Computed values

Formula & Space group & Case & Theory & Remark & Result \\
\hline
Si & Fd-3m & interstitial Li at the extrinsic stacking fault on (111), charge +1, relative to its lowest site in the bulk & r2SCAN (VASP) & not checked against measurements & segregation energy at a site with 4 silicon neighbours, 0.4 Å from the fault centre -0.026 eV; segregation energy at a site with 6 silicon neighbours, 3.2 Å from the fault centre -0.136 eV; segregation energy at a site with 4 silicon neighbours, 5.9 Å from the fault centre -0.015 eV; segregation energy at a site with 4 silicon neighbours, 15.3 Å from the fault centre 0.000 eV \\
cubic boron phosphide & F$\bar{4}$3m & As solute atom at an P lattice site, coherent TB on (111),, a rotation twin, charge 0, relative to its site in the bulk & PBEsol on rescaled r2SCAN geometries (VASP) & not checked against measurements & E$_{site}$ at d = 1.0 Å from the fault center (cation-face side, hexagonal layer) -0.046 eV; E$_{site}$ (cubic stacking, 1.6 Å from the fault midplane toward the anion face) -0.001 eV \\
cubic copper & Fm$\bar{3}$m & indium impurity atom on the (111) facet, unreconstructed, with the B step (close-packed, with a triangular microfacet), on the vicinal (332) surface with terraces 11.7 Å wide, one In per 7.6 Å of step, relative to In in place of a top-layer Cu atom in the terrace's middle & RPBE on rescaled PBEsol geometries & not checked against measurements; sensitive to the k-mesh & substitutional site energy at a step-edge Cu position -0.14 eV; relative energy of the solute on a first-layer Cu lattice site at the base of the step 0.64 eV; site energy of the solute adsorbed at the step, with a bulk reservoir for the extra copper atom 0.05 eV; terrace adatom site energy E$_{site}$ (bulk reference for the extra host Cu atom) 0.37 eV \\
cubic gold & Fm$\bar{3}$m & In_Au at the (111) intrinsic stacking fault, relative to its site in the bulk & RPBE on rescaled r2SCAN geometries (VASP) & not checked against measurements & site energy ΔE in a hexagonal (ABA) stacking environment, 1.2 Å from the central plane of the planar defect -0.058 eV; E$_{seg}$ (cubic stacking, 3.6 Å from the fault midplane) -0.025 eV \\